Calculated properties

With GGA-PBEsol, we obtain for the (100) surface plane of ZrTi2N3 in C2/m, No. 12 (slab thickness = 19.6 Å) a WF of 2.57 eV. With GGA-PBE, we obtain for the (001) surface plane of rock-salt NiO (slab thickness = 8.2 Å) (remark: doubtful: it includes the strain energy of another functional's geometry) a surface energy γ of 0.10 J/m². With GGA-PBEsol, we obtain for the (010) surface plane of HfPdSi in Pnma, No. 62 (slab thickness = 7.7 Å) a WF of 4.42 eV. Calculations on AlIn5As4Sb2 in C222, No. 21 with GGA-PBEsol yield a density ρ of 5.412 g/cc, a mean nearest-neighbour distance of 2.611 angstrom, a length of lattice vector a of 6.166 angstrom, a unit-cell parameter b of 18.46 angstrom, a unit-cell edge length c of 6.171 angstrom and an average distance from In to its 4 nearest neighbors of 2.706 angstrom. With GGA-PBEsol, we obtain for a neutral N interstitial in Ti2Ag in I4/mmm (under +2% of biaxial strain in the (001) plane, 27-atom cell) a DOS within ~0.4 eV of EF of 0.708 states/eV per atom. Calculations on Bi2Te3-type In2Te3 with r2SCAN+D4 yield a DOS within ~0.2 eV of EF of 0.227 states/eV per atom. With HSE, we obtain for a neutral V_Ge center in phenacite-type Ge3N4 (cell size N_atoms = 28) (remark: doubtful) a computed widest DOS gap near the Fermi level EF of 1.380 eV. Calculations on a neutral Li_i center in GaAl5Sb6 in P3m1, No. 156 (36-atom supercell, elemental reference states) with GGA-PBE yield a ΔEf of 0.25 eV. With GGA-PBEsol, we obtain for the (110) surface plane of CaCl2 in Fm-3m, No. 225 (slab thickness = 9.4 Å) an IP of 6.31 eV. Calculations on the (111) surface plane of vacancy-ordered double perovskite Cs2TeCl6 in Fm-3m, No. 225 (slab thickness = 18.1 Å) with GGA-PBEsol yield a surface energy γ of 0.06 J/m². With GGA-PBEsol, we obtain for a neutral V_O center (4-fold site) in ordered Sn0.5Si0.5O2 in Cmmm, No. 65 (24-atom supercell, elemental reference states) a ΔEf of 3.71 eV. With LDA, we obtain for the (100) surface of PdNiGe2 in Pmn21 (7.0 Å film) (remark: doubtful: it includes the strain energy of another functional's geometry) a surface energy γ of 1.55 J/m². Calculations on the (11-20) surface plane of InBAs2 in P3m1, No. 156 (slab thickness = 5.6 Å) with GGA-PBE (remark: doubtful: it includes the strain energy of another functional's geometry) yield a surface energy γ of 0.09 J/m². Calculations on a free-standing 2D crystal of Pt3SSe5 in P31m, No. 157 (1-layer) with HSE (remark: doubtful) yield an IP of 6.36 eV. Calculations on WVS3Se in P3m1, No. 156 with HSE yield a max. atomic spin moment ms of 1.013 Bohr magnetons. With GGA-PBE, we obtain for O substituting for N in TiZrN2 in R-3m (1 in 14) a DOS within ~0.4 eV of EF of 0.412 states/eV per atom. With r²SCAN, we obtain for the (100) surface of Ca2CuO2Cl2 in I4/mmm (3.8 Å film) a WF of 5.33 eV. With GGA-PBEsol, we obtain for the (11-20) surface plane of ordered In0.2Ga0.8Sb in R3m, No. 160 (slab thickness = 6.7 Å) an IP of 4.56 eV. Calculations on bcc Cs with SCAN yield a DOS within ~0.4 eV of EF of 1.155 states/eV per atom. With r2SCANh+D4, we obtain for a neutral S interstitial in CdZn3S3Se in Cm (32-atom cell) a computed widest DOS gap near the Fermi level EF of 2.404 eV and a computed energy separation between the highest filled and lowest empty states of 2.404 eV. Calculations on ordered SrTe0.5S0.5 in P4/mmm, No. 123 with GGA-PBE (remark: doubtful: it includes the strain energy of another functional's geometry) yield a ΔH_mix relative to SrTe (Fm-3m) and SrS (Fm-3m) of 98.98 meV atom⁻¹. With LDA, we obtain for Al5InAs6 in P31m, No. 157 (remark: doubtful: it includes the strain energy of another functional's geometry) a heat of formation of -0.42 eV atom⁻¹. With GGA-PBE, we obtain for MgCd2Zn3O6 in P3m1, No. 156 a bulk modulus B of 109 GPa. Calculations on Cs3LaLu2S6 in C2/m, No. 12 with PBE+D3(BJ) (remark: doubtful: it includes the strain energy of another functional's geometry) yield a heat of formation of -1.99 eV atom⁻¹. With GGA-PBE, we obtain for the (001) surface plane of rutile WO2 (slab thickness = 5.3 Å) (remark: doubtful: it includes the strain energy of another functional's geometry) a surface energy γ of 1.27 J/m². Calculations on a neutral In-on-Ga antisite in In2GaAlN4 in Pm (32-atom cell) with GGA-PBEsol yield a computed widest DOS gap near the Fermi level EF of 0.871 eV and a computed energy separation between the highest filled and lowest empty states of 0.871 eV. With PET-OMat-S (machine-learned potential), we obtain for a neutral V_Cr center in CrMoN2 in Pmm2, No. 25 (32-atom supercell, elemental reference states) a ΔEf of 0.68 eV. Calculations on the (11-20) surface plane of TiHfCN in R3m, No. 160 (slab thickness = 9.5 Å) with MACE-MPA-0 (machine-learned potential) yield a surface energy γ of 2.92 J/m². With Stillinger-Weber (force field), we obtain for Zn5S2SeTe2 in Imm2, No. 44 a cell volume per atom of 23.9 Å³ per atom. Calculations on the (100) surface of SnSi2CGe2 in Imm2 (7.2 Å film) with LDA yield a DOS within ~0.2 eV of EF of 0.242 states/eV per atom. Calculations on Li6Cl4IBr in Cmmm with PBEsol+D3(BJ) yield a heat of formation of -1.84 eV atom⁻¹. With revPBE, we obtain for the (11-20) surface plane of ordered InP0.5As0.5 in P3m1, No. 156 (slab thickness = 6.3 Å) (remark: doubtful: it includes the strain energy of another functional's geometry) a surface energy γ of 0.41 J/m².